Computed values

Q: What does r2SCAN give for CuNi3Se6 (R3, no. 146)?
A: The states at the Fermi level per eV per atom of its element (Cu 3d) is 0.27, the states at the Fermi level per eV per atom of its element (Ni 3d) is 0.55 and the states at the Fermi level per eV per atom of its element (Se 4p) is 0.47.

Task: estimate the r2SCAN result for IrNiRhRu (R3m, no. 160).
Answer: states at Fermi level with spin-orbit coupling 1.21 per eV per atom and cohesive energy with spin-orbit coupling 5.55 eV/atom

Task: estimate the r2SCAN+U result for ZnScMo3O8 (Cc).
Answer: hole mass (at 2° from a) 2.4 m_e and hole mass (at 2° from the normal to the ab plane) 47 m_e

Task: estimate the r2SCAN+rVV10 result for Bi4C3Y10 (I4/mmm, no. 139).
Answer: states at the Fermi level 0.61 per eV per atom